Computed values

| Compound | Space group | System | Theory | Result |
|---|---|---|---|---|
| CuO8P2Ti | P2_1/m, #11 | (10-1)-oriented surface, terminated by 2 O, with O beneath | r²SCAN | local moment on the copper atoms nearest the surface 0.69 μB |
| O12Ti4Y3 | Pnma, #62 | (100)-oriented surface, terminated by 2 O, with Y and O beneath | r2SCAN+U | local moment on the titanium atoms nearest the surface 0.00 μB |
| ThCr2Si2-type Co2P2Sr | - | (103)-oriented surface, Co-terminated, with P beneath | r²SCAN | local moment on the cobalt atoms nearest the surface 1.12 μB |
| Cu6La4MnS10 | P-1, #2 | (001)-oriented surface, terminated by a half-occupied layer of S, with Cu beneath | r²SCAN | local moment on the manganese atoms nearest the surface 4.34 μB |
| CaMn8S16 | P-3m1, #164 | (0001)-oriented surface, terminated by 4 S, with 4 Mn beneath | r2SCAN+rVV10 | local moment on the manganese atoms nearest the surface 3.22 μB |
| Ba2MnO3 | C2/c, #15 | (010)-oriented surface, terminated by a half-occupied layer of Mn4O2, with 2 O beneath | r2SCAN+U | local moment on the manganese atoms nearest the surface 3.69 μB |
| H2NiO2 | P-3m1, #164 | (10-10)-oriented surface, OH-terminated, with Ni beneath | r2SCAN+U+rVV10 | local moment on the nickel atoms nearest the surface 1.68 μB |
| Cu2Si2U | I4/mmm, #139 | (101)-oriented surface, terminated by a half-occupied layer of U, with Cu beneath | r²SCAN | local moment on the uranium atoms nearest the surface 2.62 μB |
| AlGaMn | P4_2/mmc, #131 | (001)-oriented surface, terminated by a half-occupied layer of Mn, with GaAl beneath | r²SCAN | local moment on the manganese atoms nearest the surface 3.82 μB |
| MnMoO6Te | P2_12_12, #18 | (013)-oriented surface, terminated by a half-occupied layer of O, with a half-occupied layer of Te, O (out of MnO2), a half-occupied layer of O, Mo, a half-occupied layer of O, a half-occupied layer of O, a half-occupied layer of O, MnO (out of MnO2), a half-occupied layer of Te, MnO2, a half-occupied layer of O and Mo beneath | r2SCAN+U+rVV10 | local moment on the manganese atoms nearest the surface 4.10 μB |
| CrO3Y | Pnma, #62 | (001)-oriented surface, O-terminated, with 2 O and Y beneath | r2SCAN+U | local moment on the chromium atoms nearest the surface 2.27 μB |
| GeTi3 | I-4, #82 | (100)-oriented surface, Ti-terminated, with Ge and Ti beneath | r²SCAN | local moment on the titanium atoms nearest the surface 0.97 μB |
| C20H26MnN4O12S2 | P-1 | (011) surface, ending in H over H2O and 2 O | r2SCAN+rVV10 | local moment on the manganese atoms nearest the surface 4.19 μB |
| CuGe2LaMn | I-4m2, #119 | (001)-oriented surface, terminated by a half-occupied layer of La, with Ge beneath | r²SCAN | local moment on the manganese atoms nearest the surface 3.73 μB |
| C2FeMgO6 | P-1, #2 | (1-11)-oriented surface, terminated by 2 O, with MgFeC2O2 beneath | r2SCAN+U | local moment on the iron atoms nearest the surface 3.43 μB |
| CoF4Rb2 | I4/mmm, #139 | (001)-oriented surface, RbF-terminated, with CoF2 beneath | r2SCAN+U | local moment on the cobalt atoms nearest the surface 2.62 μB |